According to r²SCAN ΔSCF on r²SCAN+rVV10 geometries, a C atom (in a molecule with no bond to the surface; bonded to 3 H and Si; one of 3 alike) of intact adsorbed trimethyl(pyrrolidino)silane on amorphous SiO2 bearing 4.1 OH groups per square nanometer (surface coverage 0.69 nm⁻²) (remark: not checked against measurements; one small patch, and a learned potential made the glass; the surface is metastable, as it has a lower form; at best metastable, as a reacted form is lower) has a core-level C 1s binding-energy shift (relative to C bonded to 3 H and Si in gaseous SiMe3(NC4H8)) of 0.52 eV, an initial-state part of the C 1s shift (relative to C bonded to 3 H and Si in gaseous SiMe3(NC4H8)) of 1.03 eV and a final-state (screening) part of the C 1s shift (relative to C bonded to 3 H and Si in gaseous SiMe3(NC4H8)) of -0.51 eV. According to r2SCAN, H at the Σ7 (21-30)[0001] symmetric tilt grain boundary in hcp Ru (one solute atom per 0.61 nm²) (remark: this method missed its lab check) has a segregation energy at the most stable site, relative to an interstitial site in bulk Ru (negative = favorable segregation) of -0.31 eV. At the r²SCAN+rVV10 level, a shorted PbTiO3 FeCAP (P4mm phase, (001) orientation) with RuO2-terminated SrRuO3(001) on both sides (17 cation planes thick, ending in PbO, cubic perovskite SrRuO3 strained to fit the film, abrupt single-domain model, with Sr in place of all the outermost cations at its top interface, polarized toward the top interface, at the interface that the polarization points toward) (remark: not checked against measurements) shows an interfacial Sr–Ru contact density (Sr in the film, Ru in the electrode) of 26.6 per nm², a d_min(Sr_film–Ru_electrode) of 3.30 Å, a mean interfacial bond length between film Sr and electrode Ru of 3.30 Å, a number of film–electrode Sr–Sr contacts per unit area of 6.6 per nm², a minimum separation between Sr atoms of the film and Sr atoms of the electrode of 3.89 Å and a ⟨d⟩ of Sr(film)–Sr(electrode) contacts of 3.89 Å. According to PBEsol on rescaled r²SCAN geometries, cleavage through a sheet of interstitial H in the (110) plane of GaAs (F-43m) (8.8 H per nm² or 2 per primitive cell of the plane, neutral cell, cut between atomic planes 2.00 Å apart, with Ga and As outermost on both sides) (remark: not checked against measurements; the guests' form in the crystal is probably only metastable) has a change in rigid work of separation per H atom relative to the pure crystal of -0.13 eV, a rigid-block cohesive strength estimated at the separation of maximum traction in r2SCAN of 15.1 GPa and an estimated change in peak cohesive stress (σ_max − σ_max,pure)/σ_max,pure at the r2SCAN peak-traction opening of -5.0 %. At the HSE06 on r²SCAN geometries level, an O atom (bonded to 2 Ga and 1 Zn; 2.19 Å from the defect) at interstitial H (charge -1; as a hydroxyl; nearest metals Ga at 2.4 Å, Ga at 2.5 Å, Zn at 2.8 Å, Ga at 2.9 Å and Ga at 3.1 Å) in InGaZnO4 in the amorphous state (remark: such values missed their lab check; a learned potential made the glass; metals trap two of the electrons, and in HSE06 such forms are almost never as stable as charge +1) shows an oxygen-17 quadrupolar coupling C_Q of 5.65 MHz. According to r2SCAN, a threefold-coordinated Si with two O and one Si neighbours and an unpaired dangling bond, near the SiO2/Si(001) interface (model 2) (0.9 Å into the amorphous SiO2 from interface 1, total charge 0, reaction: Si• + H2 → Si-H + H) (remark: one path at one site in one model; the same calculation in HSE06 missed its lab check) has a ΔE_IS vs. DB⁰ + H2(g) of -0.03 eV, an apparent reaction barrier measured from the isolated neutral dangling bond and gaseous H2 of 0.85 eV and an asymptotic reaction energy (separated reactants to separated products) of 0.92 eV. According to scalar-relativistic LDA, the hydrogen–carbon neutral-atom pair in isolation (unrestricted formalism, lowest electronic state obtained) (remark: unlike r2SCAN's) has a N↑ − N↓ at 0.25 Å separation of 1, a N↑ − N↓ at 0.3 Å separation of 1, a N↑ − N↓ at 0.35 Å separation of 1, a N↑ − N↓ at 0.4 Å separation of 1, a N↑ − N↓ at 0.45 Å separation of 1 and a N↑ − N↓ at 0.5 Å separation of 1. According to PBE0-D3(BJ) on r²SCAN+rVV10 geometries, the reaction Si-CH3 + H2O → Si-OH + CH4 of one molecule with one Si-CH3 bond in methylated silica glass (SiCOH) with three Si atoms per methyl group (simulation cell Si30C10O55H30) (single site chosen for a low-energy product: bond length 1.83 Å, Si under attack with 3 O and 1 C neighbors, departing C with 3 H and 1 Si neighbors and angles to the bond of 109°, 112° and 113°) (remark: barely checked against measurements; the glass is a bond-switching model; probably about 0.2 eV too low, to judge by coupled cluster on molecules) has a saddle-point energy (isolated molecule + pristine glass taken as zero) of 1.66 eV and a reaction barrier measured from the molecule's most stable state beside the bond of 1.60 eV. According to ωB97M-V//r²SCAN+rVV10, the reaction O-H* + Hf(NMe2)4 → O-Hf(NMe2)3* + HNMe2 (Hf(NMe2)4 = tetrakis(dimethylamido)hafnium) at a full inhibitor layer of ethanol (bound by EtOH + OH* → C2H5O* + H2O; 4.5 per nm²), less one molecule per cell, on hydroxylated m-ZrO2(-111) with 4.5 bridging OH/nm² (A = 1.33 nm² per cell) (remark: not checked against measurements) has a transition-state energy referenced to the reactants at infinite separation of -1.20 eV, an activation barrier from the adsorbed state of 0.09 eV, a ΔE_TS, inhibited minus uninhibited surface, each at its best site of 1.44 eV, an E(adsorbed products) − E(separated reactants) of -2.31 eV and a reaction energy to the fully separated products, referenced to the separated reactants of -1.40 eV. At the rev-vdW-DF2 level, the reaction MoCp(CO)2(NO)* → MoCp(CO)(NO)* + CO* on Mo(110) precovered with 11.4 O per nm² (in-plane cell area 1.75 nm²) (remark: this method missed its lab check on clean surfaces' barriers; the layer rearranges into a higher form than its reference, and a lower one may exist; the layer has a lower arrangement that the search missed; the barrier may be too high, as the path starts above the reactants' lowest state) shows an activation energy (E_a) relative to the adsorbed reactant state of 1.10 eV and a reverse activation barrier from the separately adsorbed products of 1.89 eV. At the r²SCAN+rVV10 level, MeCHO adsorbed on β-Si3N4(0001) with 6.0 NH2 and 6.0 NH per nm² (coverage 0.67 per nm², reacted: C2H6NO (with NH2 from the surface, on Si)) (remark: not checked against measurements; other products may be lower) shows an energy of reactive adsorption from the gas phase, negative for exothermic adsorption of -1.20 eV. According to PBEsol + transition-state theory with r²SCAN vibrations, Al vacancy in HfAl (Cmcm) (remark: the same calculation in r2SCAN missed its lab check on diffusion in compounds; a lower path may exist) has a log10(D_defect,b / cm² s⁻¹) at 300 °C of -44.4. According to LAK on r²SCAN geometries, an O atom (neighbours Ga at 1.89 Å (which has 4 O), Ga at 1.90 Å (5 O), In at 2.11 Å (5 O); 2.44 Å from the defect) at interstitial H (charge 0; as H on metal; nearest metals Ga at 2.1 Å, Ga at 2.5 Å, In at 2.5 Å, Ga at 2.6 Å and Ga at 3.1 Å) in In-Ga-O in the amorphous phase (In:Ga at. ratio 1:2) (remark: a learned potential made the glass; this form is never the stable one in HSE06) has a Fermi contact coupling A_iso of ¹⁷O of -26.1 MHz, a ¹⁷O hyperfine coupling A_xx (smallest-magnitude principal value) of -13.8 MHz, a ¹⁷O hyperfine principal value (intermediate in magnitude) of -14.5 MHz and a largest-magnitude ¹⁷O A-tensor principal component of -49.9 MHz. At the ωB97M-V//PBE0-D3(BJ) level, the gas-phase reaction Sc(N(CH3)2)3 → Sc(N(CH3)2)2(CH3N) + CH3 (remark: not checked against measurements) shows a ΔH_rxn at 298 K of 335.5 kJ mol⁻¹. According to PBEsol, polar orthorhombic (Pca21) Hf0.5Zr0.5O2 with Gd on 6.25% of the cation sites and compensating vacancies on 1.56% of the O sites ((001) film, -3% epitaxial strain, one Hf15Zr15Gd2O63 SQS supercell) (remark: not checked against measurements) has an average clamped static dielectric constant of 22.8, a static dielectric constant normal to the film at fixed strain of 25.8, a mean electronic dielectric constant of 5.29, a static relative permittivity ε_r along the long axis a at constant strain of 19.3, a κ along b (static, fixed strain) of 23.2 and a polar-axis (c) static dielectric constant, strain-clamped of 25.8. According to r²SCAN on HSE06 geometries, F on O's site in α-Al2O3 (R-3c) (charge 0, spin 1/2, about C2 symmetry, nucleus: O with 4 Al at 1.87 to 1.99 Å, 1.89 Å from the atom with the most spin, mean of 2 alike) (remark: this charge is never the stable one; in a test radical the isotropic part was over 25% off the all-electron value) has a ¹⁷O isotropic hyperfine coupling constant of -51.7 MHz and a ¹⁷O dipolar hyperfine coupling T (A∥ = a_iso + 2T) of -2.40 MHz. According to r²SCAN ΔSCF on r²SCAN+rVV10 geometries, a C atom (bonded to 2 H and 2 C; one of 2 alike) of intact adsorbed BuSH on Ir(111) surface with a 1/4 ML (2×2) oxygen overlayer in fcc hollow sites (surface coverage 0.98 nm⁻²) (remark: not checked against measurements) has an initial-state part of the C 1s shift (relative to C bonded to 2 H and 2 C in gaseous BuSH, 1.52 and 1.53 Å from its heavy neighbours, after adding the adsorbate-free surface's work function) of 0.91 eV. According to HSE06, a Rh substitutional on In (RhIn) in zinc-blende InP (F-43m, no. 216) has a r_min(Rh–P), charge state q = 0 of 2.30 Å, a distance of the Rh atom from the lattice site, charge 0 of 0.21 Å, a r_min(Rh–P), charge state q = -1 of 2.29 Å and a distance of the Rh atom from the lattice site, charge -1 of 0.12 Å. According to scalar-relativistic ωB97M-V, an isolated pair of neutral C and Xe atoms (lowest electronic state found, relative to the separate atoms) (remark: not checked against measurements) has a pair potential V(r) at r = 1 Å of 72.02 eV, a pair potential V(r) at r = 1.1 Å of 46.97 eV, a pair potential V(r) at r = 1.2 Å of 30.28 eV, a pair potential V(r) at r = 1.3 Å of 19.39 eV, a pair potential V(r) at r = 1.4 Å of 12.37 eV and a pair potential V(r) at r = 1.5 Å of 7.868 eV. At the r2SCAN level, a freestanding 3.04-nm-thick (110)-oriented thin film of cubic NiAl (Pm-3m, no. 221) (slab of 15 atomic layers, ordered N adlayer (8.6 atoms/nm²) on the top surface, 300 K, transport along [001], projected onto atomic spheres) (remark: the adsorbed layer is unstable against desorbing as molecules) shows a layer-resolved ballistic conductance fraction (layer 12 from the top, mixed Al–Ni plane) of 6.5 %, a layer-resolved ballistic conductance fraction (layer 13 from the top, mixed Al–Ni plane) of 7.0 %, a layer-resolved ballistic conductance fraction (layer 14 from the top, mixed Al–Ni plane) of 7.1 % and a layer-resolved ballistic conductance fraction (layer 15 from the top, mixed Al–Ni plane) of 7.7 %. According to PBEsol, Li at an interstitial site (Li(i)) in corundum-type Ga2O3 (defect charge of +1) has an on-site spring constant k_min of lithium in the most compliant direction of 3.3 eV/Å², an on-site force constant of Li along the intermediate principal axis of 3.3 eV/Å² and a Li self-force constant along the stiffest principal axis of 13.1 eV/Å². At the HSE06 ΔSCF on r²SCAN+rVV10 geometries level, a C atom (in C3H9Si; bonded to 3 H and Si; one of 3 alike) of the adsorbed product of the step N-H* + SiMe3(NMe2) → N-SiMe3* + HNMe2 on aminated m-HfO2(001) (3.8 μ-NH2 nm⁻², 3.8 μ-OH nm⁻²) (surface coverage 0.95 nm⁻²) (remark: its lab check passed, but had no case like this; the surface is metastable, as it has a lower form; the product may have lower forms) shows an E_B(C 1s) (adsorbate-free surface E_vac = 0, calibrated to one experimental line) of 288.54 eV. At the PBEsol level, migration of the In(Cu)–V(Cu) pair in fcc Cu (path: the lowest for long-range travel) (remark: this method missed its lab check) shows a migration energy E_m at ΔV/V_0 = -1.5% (hydrostatic) of 0.893 eV, a migration energy E_m at ΔV/V_0 = +1.5% (hydrostatic) of 0.838 eV, a minimum hopping barrier among orientations at ε_biaxial = -2% in the (111) plane of 0.919 eV, a minimum hopping barrier among orientations at ε_biaxial = +2% in the (111) plane of 0.840 eV, an E_m under [100] uniaxial stress at -1% strain (most favourable orientation) of 0.837 eV and an E_m under [100] uniaxial stress at +1% strain (most favourable orientation) of 0.823 eV. According to PBEsol on rescaled r²SCAN geometries, a free-standing 0.72 nm thick (110) film of Al3Sc (Pm-3m) (5 atomic layers, both faces Al-terminated, with 4.2 H atoms/nm² adsorbed in an ordered layer on the top face, 300 K, current along [001]) (remark: not checked against measurements) has a ballistic conductance per unit width at E − E_F = -0.2 eV of 5.79 G₀/nm, a ballistic conductance per unit width at E − E_F = -0.1 eV of 6.33 G₀/nm, a ballistic conductance per unit width at E − E_F = +0.1 eV of 6.68 G₀/nm and a ballistic conductance per unit width at E − E_F = +0.2 eV of 6.41 G₀/nm. At the RPBE on rescaled rev-vdW-DF2 geometries level, Cl substituting for one Al atom at a depth of 5.4 Å in Al-terminated Al3Ti(110) (remark: the same calculation in rev-vdW-DF2 missed its lab check on pure metals) shows a substitution energy of Cl for Al (Cl referenced to gas-phase HCl minus ½ H2, Al to solid Al) of 2.82 eV. According to HSE06 on r²SCAN+rVV10 geometries, polar orthorhombic (Pca21) HfO2 with Er on 6.25% of the cation sites and compensating vacancies on 1.56% of the O sites ((001) film, +2% epitaxial strain, one Hf30Er2O63 SQS supercell) (remark: not checked against measurements; 4f levels left out) has a theoretical energy gap (counting any defect levels) of 4.95 eV. At the HSE06 level, substitutional La at the Si site in an amorphous SiO2 stack between TiN(001) electrodes with 1.7 extra O/nm² (in amorphous SiO2, 9.8 Å from the outermost electrode layer at interface 2, site with 4 O nearest neighbours, areal density 8.6×10¹³ cm⁻²) (remark: one site in one model; includes another atom's leaving its site; includes a wider rearrangement of the stack; a hybrid's energy for a metal is a doubtful reference; not checked against measurements) shows a formation energy at the electrode's Fermi level (against double hcp La and Si) of -0.89 eV. According to HSE06 on r²SCAN+rVV10 geometries, ZB Al0.67Sc0.33N:Ca (Ca on 6.25% of cation sites, compensating V_N on 2.08% of N sites) (no applied stress, one SQS realization with cell contents Al29Sc16Ca3N47) (remark: this method missed its lab check) has a theoretical energy gap (counting any defect levels) of 2.42 eV. According to r²SCAN-D4//ωB97X-D3(BJ), the gas-phase dissociative ionization e⁻ + Ir(hfac)(C2H4) → Ir(C2H4)⁺ + hfac + 2 e⁻ (hfac: hexafluoroacetylacetonato) (remark: not checked against measurements) has a thermochemical threshold E_th(0 K) of 11.68 eV. According to HSE06-D3//r²SCAN+rVV10, a substrate-free MoS2 monolayer with sulfur vacancies on 1/16 of its top-face S sites and adsorbed AlCl3 (0.72 intact molecules per nm²) (remark: not checked against measurements) has an energy of adsorption from half an isolated Al2Cl6 molecule of -0.47 eV. According to ωB97M(2)//PBE0-D3(BJ), the gas-phase reaction TaCl5 + NH3 → TaCl4(NH2) + HCl (remark: not checked against measurements) has a heat of reaction at 298 K (ΔH, negative if exothermic) of 12.5 kJ mol⁻¹. At the r²SCAN+rVV10//rev-vdW-DF2 level, CCCHCCC* dissociation into CCHCC* and C2* on the Al/Ir-terminated IrAl(110) surface (remark: the same calculation in rev-vdW-DF2 missed its lab check) shows an activation energy (E_a) relative to the adsorbed reactant state of 1.42 eV.